Calculated properties

| Crystal | Symmetry | Case | Theory | Result |
|---|---|---|---|---|
| Cu2GeS3 | No. 43 | - | SCAN+rVV10 | calculated gap between filled and empty levels 0.162 eV |
| Pd2P2O7 | No. 15 | palladium-site copper (site 2 of 2), 1 in every 8 substituted | PBEsol | substitution energy -0.7 eV |